Simulation summary

With r²SCAN+rVV10, we obtain for rutile-structured TiO₂ with 2 scandium substituted for titanium and 1 missing oxygen atom per 8 formula units (lowest arrangement found, (110) film clamped to the lattice of RuO2, space group Imm2, the ideal rutile cell's axes a ≤ b) (remark: not checked against measurements; for one orientation of the dopants; the film keeps a shear from its dopants' order) a lattice parameter a of 4.567 Å, a lattice constant b of 4.567 Å and a unit-cell dimension c of 3.108 Å.